According to PBEsol, Ti2MoRu3 [P4/mmm, no. 123] has a density of states within about 0.2 eV of the Fermi energy of 0.635 states/eV per atom, an orientationally averaged unscreened plasma frequency of 4.913 eV, a Drude ħω_p (ab-plane component) of 5.408 eV, a ħω_p,c of 3.731 eV, an orientationally averaged ρλ figure of merit of 10.16 10⁻¹⁶ Ω m² and an ab-plane ρ × λ of 8.637 10⁻¹⁶ Ω m². At the PBEsol level, A-type Gd2O3 shows an orientationally averaged effective hole mass (harmonic average) of 1.049 mₑ, a highest phonon frequency at q = 0 for the cell used in the calculation of 572.9 cm⁻¹ and a largest local magnetic moment (spin contribution) of 6.759 Bohr magnetons.